DFT results

AgAuCo4Zr6 (space group I4/mmm, No. 139) by r²SCAN-L => density of states within about 0.4 eV of the Fermi energy 1.152 states/eV per atom
GaMn6Pb5Zr (space group P-6m2, No. 187), lattice fixed to that of ZrMn6GaGe5 by GGA-PBEsol => density of states within about 0.4 eV of the Fermi energy 0.600 states/eV per atom, spin polarisation in the vicinity of the Fermi level 20.92 %, maximum site-projected spin moment 1.900 μ_B
Mo2TaTe8Ti (space group Pmm2, No. 25) by BEEF-vdW => density of states within about 0.4 eV of the Fermi energy 0.664 states/eV per atom
Cr2Se8Zr (space group P-3m1, No. 164) by mTASK => density of states within about 0.4 eV of the Fermi energy 0.407 states/eV per atom
LaMg2Ni9 (space group R-3m, No. 166) by TASK => density of states within about 0.4 eV of the Fermi energy 0.844 states/eV per atom
Hf2MnPt9 (space group P4/mmm, No. 123), ↑↓↑↓ spin stacking of (110) planes by mBEEF => density of states within about 0.4 eV of the Fermi energy 0.506 states/eV per atom, maximum site-projected spin moment 4.241 μ_B
Al6NiPtTi4 (space group Imm2, No. 44), (001) biaxial strain, ε = +1% by LDA => density of states within about 0.4 eV of the Fermi energy 0.740 states/eV per atom
Se8Ta3W (space group P-6m2, No. 187) by LAK => density of states within about 0.4 eV of the Fermi energy 0.480 states/eV per atom
CoCuIn8Ni2 (space group P422, No. 89) by vdW-DF2 => density of states within about 0.4 eV of the Fermi energy 0.714 states/eV per atom
Sc9In3N2 (space group P-3m1) by r²SCAN => density of states within about 0.4 eV of the Fermi energy 0.797 states/eV per atom
AlAu2Mn (space group Pmmm, No. 47) by HSE => density of states within about 0.4 eV of the Fermi energy 0.267 states/eV per atom, maximum site-projected spin moment 4.354 μ_B
Co2AlSn (space group P4/mmm), P4/mmm order with 67% unlike pairs by GGA-PBEsol => density of states within about 0.4 eV of the Fermi energy 0.519 states/eV per atom, spin polarisation in the vicinity of the Fermi level -1.55 %, maximum site-projected spin moment 0.642 μ_B
Mo3S7SeV (space group P3m1, No. 156) by r²SCAN+D3(BJ) => density of states within about 0.4 eV of the Fermi energy 0.104 states/eV per atom, spin polarisation in the vicinity of the Fermi level -45.62 %, G_VRH 38.02 GPa, VRH Young's modulus 93.18 GPa, single-crystal elastic constant C11 216.4 GPa, single-crystal elastic constant C12 57.17 GPa
CSi6V10 (space group P-31m, No. 162), lattice fixed to that of Mo10Si6C by GGA-PBEsol => density of states within about 0.4 eV of the Fermi energy 0.829 states/eV per atom
PdV (space group P4/mmm, No. 123), lattice fixed to that of VAu by TM => density of states within about 0.4 eV of the Fermi energy 1.242 states/eV per atom
La3Ni2Sn7 (space group Cmmm, No. 65), -2.4% uniaxial deformation along [010], cell otherwise fixed by r²SCAN => density of states within about 0.4 eV of the Fermi energy 0.391 states/eV per atom, uniaxial stress (tension positive) -3.583 GPa
Ni4PdPt2 (space group C2/m, No. 12), ferromagnetic order by r²SCAN => density of states within about 0.4 eV of the Fermi energy 1.058 states/eV per atom, spin polarisation in the vicinity of the Fermi level -64.70 %, maximum site-projected spin moment 0.868 μ_B
C7Si2Sn7 (space group P3m1, No. 156) by r²SCAN => density of states within about 0.4 eV of the Fermi energy 0.216 states/eV per atom
BiInSb2Te6 (space group C2, No. 5), Imm2 configuration, 67% heteroatomic pairs by TM => density of states within about 0.4 eV of the Fermi energy 0.446 states/eV per atom
Ta3ReS6Se2 (space group Imm2), +3% biaxial strain in the (010) plane, other dimensions held by HSE06+D3(BJ) => density of states within about 0.4 eV of the Fermi energy 0.304 states/eV per atom
Pt3Se8Ta (space group C2/m, No. 12), under uniaxial strain of -1.6% in the [001] direction by rVV10 => density of states within about 0.4 eV of the Fermi energy 0.338 states/eV per atom, E(ε) − E(0) 1.438 meV atom⁻¹, uniaxial stress (tension positive) -1.337 GPa
S5Sn6 (space group C2/m, No. 12), lattice fixed to that of Pb6S5 by HSE => density of states within about 0.4 eV of the Fermi energy 0.277 states/eV per atom
MoSe8Ti3 (space group P-3m1, No. 164) by HSE => density of states within about 0.4 eV of the Fermi energy 0.253 states/eV per atom
UPdSb2 (space group P4/nmm), +2% biaxial strain in the (001) plane by HSE12s => density of states within about 0.4 eV of the Fermi energy 0.386 states/eV per atom, maximum site-projected spin moment 2.024 μ_B
BeCu2PbSe4 (space group Ama2, No. 40), applied [010]–[001] shear of +1.5% by GGA-PBEsol => density of states within about 0.4 eV of the Fermi energy 0.407 states/eV per atom, E(ε) − E(0) 0.388 meV atom⁻¹, shear stress 0.363 GPa
In2O4Sr3Te2 (space group R-3m, No. 166), under an applied pressure of 6 GPa by r²SCAN+D3(BJ) (remark: doubtful: it relaxed to a cell whose proportions differ from the given one's by over 8%) => density of states within about 0.4 eV of the Fermi energy 0.230 states/eV per atom
Se6SnTe2Zr3 (space group P1, No. 1), under an applied pressure of 1 GPa by EV93 => density of states within about 0.4 eV of the Fermi energy 0.218 states/eV per atom
AlCo6Mn5 (space group Cmmm, No. 65) by GGA-PBEsol => density of states within about 0.4 eV of the Fermi energy 0.732 states/eV per atom, spin polarisation in the vicinity of the Fermi level 74.28 %, maximum site-projected spin moment 2.730 μ_B
Ba5Ga5Sn (space group P-6m2), +3.6% biaxial strain in the (0001) plane, other dimensions held by SG4 => density of states within about 0.4 eV of the Fermi energy 0.437 states/eV per atom
Mn2ZrCSi (space group Cmcm), spins ferromagnetic by mTASK => density of states within about 0.4 eV of the Fermi energy 0.522 states/eV per atom, spin polarisation in the vicinity of the Fermi level 9.70 %, maximum site-projected spin moment 2.733 μ_B
Al5Ag (space group Pmma) by HSE (remark: doubtful: differences from other cells or methods may come from unequal k-meshes, smearings or other settings) => density of states within about 0.4 eV of the Fermi energy 0.321 states/eV per atom
InNb3O9 (space group P6mm, No. 183), lattice fixed to that of W3InO9 by GGA-PBEsol => density of states within about 0.4 eV of the Fermi energy 0.467 states/eV per atom